DFT results

| Crystal | Theory | Remark | Barrier along the proposed path, relative to the gas-phase reactant [eV] |
|---|---|---|---|
| the reaction SiBr3I* → SiBr3* + I* on Si/Ti-terminated C54-TiSi2(131) (axes a < b < c) | r²SCAN+rVV10//rev-vdW-DF2 | the same calculation in rev-vdW-DF2 missed its lab check; it probably has a faster way to split; no saddle, as the path falls straight to the products; the top lies below the separated reactants or products | -2.43 |